First-principles data

With HSE06, we obtain for wurtzite Al0.83Sc0.17N with Y on 16.7% of the cation sites (stress-free, one quasi-random Al32Sc8Y8N48 cell) a stiffened longitudinal acoustic velocity along c of 8.43 km/s.

Calculations on an adlayer of atomic Si on Ni(111) (0.85 nm² cell) with rev-vdW-DF2 (remark: not checked against measurements; at best metastable in rev-vdW-DF2) yield a ΔEf per adsorbate at 15.3 nm^-2 vs. SiH4(g) and H2(g), mean of -0.82 eV and a ΔEf per adsorbate at 16.5 nm^-2 vs. SiH4(g) and H2(g), mean of -0.73 eV.